Simulation summary

compound & system & method & remark & stable charge state throughout the Si band gap [e] \\
\hline
Si-site vacancy with 2 H atoms added, near the interface of SiO$_2$ on (001) Si (model 2) & 2.7 angstroms inside the silicon from interface 1 & DFT-HSE06 & one site in one model; shallow levels aren't counted & 0.00 \\
regular Si atom (as a self-trapping site) near the interface of HfO2/SiO2 on Si(001) & SiO$_2$ on the top face of Si(001), site bonded to 4 O in the amorphous SiO$_2$, 2.4 Å from interface 1 & DFT-r2SCAN & one site in one model; shallow levels aren't counted & 0.00 \\